r2SCAN+rVV10 predicts that the (10-1) surface plane of monoclinic Y6GaTe2S3 (C2/m, no. 12) has a work function of 2.99 eV.

DFT (r2SCAN) predicts that the (010) surface plane of orthorhombic ZrBi intermetallic (Cmcm, no. 63) has a work function of 4.34 eV.

DFT (r2SCAN) predicts that the (321) surface plane of cubic Ta3Rh intermetallic (Pm-3n, no. 223) has a work function of 3.98 eV.

DFT (r2SCAN) gives the (112) surface plane of tetragonal scandium platinum silicide ScPt5Si (P4/mmm, no. 123) a work function of 5.11 eV.